Calculations on a single B adatom on Ru(10-10) with transition-state theory on PBEsol (remark: the same calculation in r2SCAN+rVV10 missed its lab check on barriers) yield a hopping rate per path in the easiest direction at 25 °C of 0.14 s⁻¹, a hopping rate per path in the easiest direction at 100 °C of 82 s⁻¹, a hopping rate per path in the easiest direction at 250 °C of 120000 s⁻¹ and a hopping rate per path in the easiest direction at 400 °C of 6.8e+06 s⁻¹.
With transition-state theory on PBEsol, we obtain for an isolated Sb adatom on Rh(110) (remark: the same calculation in r2SCAN+rVV10 missed its lab check on barriers) a hopping rate per path in the easiest direction at 25 °C of 100 s⁻¹, a hopping rate per path in the easiest direction at 100 °C of 11000 s⁻¹, a hopping rate per path in the easiest direction at 250 °C of 2.5e+06 s⁻¹ and a hopping rate per path in the easiest direction at 400 °C of 5e+07 s⁻¹.
With transition-state theory on PBEsol with r²SCAN+rVV10's prefactor, we obtain for a single Os adatom on uncoated AlN(10-10) (remark: the same calculation in r2SCAN+rVV10 missed its lab check on barriers; assumes that the spin changes freely along the path; functionals disagree on its spin; the prefactor is assumed, and may be tenfold off) a hopping rate per path in the easiest direction at 25 °C of 29000 s⁻¹, a hopping rate per path in the easiest direction at 100 °C of 1.4e+06 s⁻¹, a hopping rate per path in the easiest direction at 250 °C of 1.2e+08 s⁻¹ and a hopping rate per path in the easiest direction at 400 °C of 1.4e+09 s⁻¹.
With transition-state theory on rev-vdW-DF2 with r²SCAN+rVV10's prefactor, we obtain for an isolated Pt adatom on graphene under 1.5% biaxial tensile strain (remark: the same calculation in r2SCAN+rVV10 missed its lab check on barriers; only a scale, as the barrier is under 3 kT) a hopping rate per path in the easiest direction at 400 °C of 1.4e+11 s⁻¹.
Calculations on a single Mg adatom on Si(111), with one H on each top Si atom with transition-state theory on r²SCAN+rVV10 (remark: this method missed its lab check on barriers; the prefactor is assumed, and may be tenfold off; only a scale, as the barrier is under 3 kT) yield a hopping rate per path in the easiest direction at 25 °C of 4.4e+12 s⁻¹, a hopping rate per path in the easiest direction at 100 °C of 5.9e+12 s⁻¹, a hopping rate per path in the easiest direction at 250 °C of 8.9e+12 s⁻¹ and a hopping rate per path in the easiest direction at 400 °C of 1.2e+13 s⁻¹.
Calculations on one Ag adatom on strained Al(111) (ε_xx = ε_yy = +3%) with transition-state theory on PBEsol with r²SCAN+rVV10's prefactor (remark: not checked against measurements; only a scale, as the barrier is under 3 kT) yield a hopping rate per path in the easiest direction at 25 °C of 2.4e+11 s⁻¹, a hopping rate per path in the easiest direction at 100 °C of 3.5e+11 s⁻¹, a hopping rate per path in the easiest direction at 250 °C of 5.4e+11 s⁻¹ and a hopping rate per path in the easiest direction at 400 °C of 6.8e+11 s⁻¹.
Calculations on a single Co adatom on bare rutile TiO2(110) with transition-state theory on rev-vdW-DF2 with r²SCAN+rVV10's prefactor (remark: the same calculation in r2SCAN+rVV10 missed its lab check on barriers; the adatom is metastable, as it's lower once it enters or rearranges the surface; depends on the slab's thickness) yield a hopping rate per path in the easiest direction at 25 °C of 530 s⁻¹, a hopping rate per path in the easiest direction at 100 °C of 52000 s⁻¹, a hopping rate per path in the easiest direction at 250 °C of 9.5e+06 s⁻¹ and a hopping rate per path in the easiest direction at 400 °C of 1.7e+08 s⁻¹.
Calculations on an isolated Na adatom on Hf(0001) with transition-state theory on PBEsol (remark: the same calculation in r2SCAN+rVV10 missed its lab check on barriers; only a scale, as the barrier is under 3 kT) yield a hopping rate per path in the easiest direction at 25 °C of 6.4e+11 s⁻¹, a hopping rate per path in the easiest direction at 100 °C of 7e+11 s⁻¹, a hopping rate per path in the easiest direction at 250 °C of 7.8e+11 s⁻¹ and a hopping rate per path in the easiest direction at 400 °C of 8.3e+11 s⁻¹.
Calculations on an isolated In adatom on Zr(0001) with transition-state theory on r²SCAN+rVV10 with PBEsol's prefactor (remark: this method missed its lab check on barriers; the slab's magnetism may be an artefact; only a scale, as the barrier is under 3 kT) yield a hopping rate per path in the easiest direction at 250 °C of 1.5e+11 s⁻¹ and a hopping rate per path in the easiest direction at 400 °C of 2.6e+11 s⁻¹.
Calculations on a single Ti adatom on monolayer h-BN under 1.5% of biaxial tension with transition-state theory on HSE06//r²SCAN+rVV10 with r²SCAN+rVV10's prefactor (remark: the same calculation in r2SCAN+rVV10 missed its lab check on barriers) yield a hopping rate per path in the easiest direction at 25 °C of 4.4e+09 s⁻¹, a hopping rate per path in the easiest direction at 100 °C of 1.9e+10 s⁻¹, a hopping rate per path in the easiest direction at 250 °C of 9.8e+10 s⁻¹ and a hopping rate per path in the easiest direction at 400 °C of 2.5e+11 s⁻¹.
Calculations on a single Co adatom on Ta(110) with Pt in a quarter of its top layer with transition-state theory on r²SCAN+rVV10 (remark: not checked against measurements; a lower route may have been missed; the added element's arrangement is assumed) yield a hopping rate per path in the easiest direction at 25 °C of 0.044 s⁻¹, a hopping rate per path in the easiest direction at 100 °C of 30 s⁻¹, a hopping rate per path in the easiest direction at 250 °C of 51000 s⁻¹ and a hopping rate per path in the easiest direction at 400 °C of 3.1e+06 s⁻¹.
With transition-state theory on PBEsol with r²SCAN+rVV10's prefactor, we obtain for a lone Ru adatom on biaxially stretched single-layer WSe2 (3% tensile strain) (remark: the same calculation in r2SCAN+rVV10 missed its lab check on barriers) a hopping rate per path in the easiest direction at 25 °C of 1.7e-07 s⁻¹, a hopping rate per path in the easiest direction at 100 °C of 0.0015 s⁻¹, a hopping rate per path in the easiest direction at 250 °C of 47 s⁻¹ and a hopping rate per path in the easiest direction at 400 °C of 15000 s⁻¹.